Computed values

## barium osmium platinum oxide BaOsPtO6 [P-31c, No. 163]
MACE-MPA-0 (machine-learned potential) results
remark: without LO-TO splitting
highest-frequency Γ mode without LO–TO splitting: 628 1/cm

## Cd3PbS3Se [P4/mmm, No. 123]
PET-OMat-S (machine-learned potential) results
remark: without LO-TO splitting
highest-frequency Γ mode without LO–TO splitting: 193 1/cm

## methylammonium hexafluorosilicate [C2/c, No. 15]
rVV10 results
remark: without LO-TO splitting
highest-frequency Γ mode without LO–TO splitting: 3280 1/cm

## Pd2Ir3Ni2 [R3m]
SevenNet-0 (machine-learned potential) results
remark: without LO-TO splitting
highest-frequency Γ mode without LO–TO splitting: 226 1/cm